First-principles data

Calculations on La4 Pt1 S7 in #12 with DFT-r2SCAN yield a Bader volume averaged over La sites of 21.2 Å³, a Bader volume averaged over Pt sites of 23.7 Å³ and a Bader volume averaged over S sites of 27.3 Å³. With DFT-r2SCAN, we obtain for C1 Se2 Te1 Y4 in #10 a Bader volume averaged over Y sites of 15.9 Å³, a Bader volume averaged over C sites of 23.6 Å³, a Bader volume averaged over Te sites of 36.4 Å³ and a Bader volume averaged over Se sites of 33.0 Å³. With r2SCAN+rVV10, we obtain for Cl6 Cs1 Hg1 Sb1 in #149 a Bader volume averaged over Cs sites of 39.6 Å³, a Bader volume averaged over Hg sites of 19.8 Å³, a Bader volume averaged over Sb sites of 18.8 Å³ and a Bader volume averaged over Cl sites of 33.7 Å³. Calculations on Dy1 P1 S4 in #142 with DFT-r2SCAN yield a Bader volume averaged over Dy sites of 16.1 Å³, a Bader volume averaged over P sites of 9.8 Å³ and a Bader volume averaged over S sites of 27.7 Å³. Calculations on tetragonal Heusler Rh2FeSn with DFT-r2SCAN yield a Bader volume averaged over Rh sites of 16.9 Å³, a Bader volume averaged over Fe sites of 10.9 Å³ and a Bader volume averaged over Sn sites of 15.1 Å³. With DFT-r2SCAN, we obtain for As1 Li1 O3 in #15 a Bader volume averaged over Li sites of 3.2 Å³, a Bader volume averaged over As sites of 7.8 Å³ and a Bader volume averaged over O sites of 15.7 Å³. With DFT-r2SCAN, we obtain for ordered Ba0.25Sr0.75 in #10 a Bader volume averaged over Ba sites of 54.0 Å³ and a Bader volume averaged over Sr sites of 60.9 Å³. With r2SCAN+rVV10, we obtain for C11H22N2S4 in P21 a Bader volume averaged over C sites of 8.9 Å³, a Bader volume averaged over H sites of 6.4 Å³, a Bader volume averaged over N sites of 10.6 Å³ and a Bader volume averaged over S sites of 28.0 Å³.